Calculated properties

| Formula | Case | Method | Remark | Result |
|---|---|---|---|---|
| SiO2(101) surface (α-cristobalite) bearing 4.9 OH/nm² as single silanols | reaction O-H* + Cu(hfac)2 → O-Cu(hfac)* + Hhfac (first ligand exchange), 1.63 nm² cell | rev-vdW-DF2//r2SCAN+rVV10 | r2SCAN+rVV10 missed its lab check on barriers; crowded by its periodic images; the saddle may be that of another motion | E_a from the adsorbed state 0.91 eV; transition-state energy relative to the separated reactants -0.11 eV; reverse reaction barrier measured from an intermediate 0.17 eV |
| Ge(001)-(2×1):Cl | reaction GeCl2(g) + Cl* → GeCl3* (insertion in a surface bond) at a surface Ge atom, 2.56 nm² cell | ωB97M-V//r2SCAN+rVV10 with a CCSD(T) cluster correction | not checked against measurements | E_a from the adsorbed state 0.70 eV; transition-state energy relative to the separated reactants 0.37 eV; ΔE‡_rev 1.29 eV; overall activation energy, largest rise from any state to a later one 0.70 eV |